{"formula": "ThOSe(001) contacted by ScSb(100), fit 2", "xc": "r²SCAN+rVV10 with HSE06 band edges", "remark": "this method failed a lab check: a barrier's change between two metals on one substrate", "electron barrier height [eV]": -0.0955, "hole barrier height [eV]": 1.41}
{"formula": "LaAsTe(001) with a cubic ZnS(110) overlayer", "xc": "r²SCAN+rVV10", "work of separation [J m⁻²]": 0.640, "closest atomic contact across the interface [angstrom]": 2.59, "interface dipole (ID) [eV]": 0.527}
{"formula": "Pd–Si(100) interface", "xc": "r²SCAN with HSE06 band edges", "electron barrier height [eV]": 0.617, "hole barrier height [eV]": 0.502, "experimental value": "Pd on Si: Schottky barrier for electrons = 0.71 eV ((100) face, n-type), Schottky barrier for holes = 0.488 eV (p-type, I-V)"}
{"formula": "YSe(100) with a TaIr₃(100) overlayer", "xc": "r²SCAN+rVV10", "work of separation [J m⁻²]": 3.28, "closest atomic contact across the interface [angstrom]": 2.57, "ΔΦ (TaIr₃ relative to YSe) [eV]": 2.33}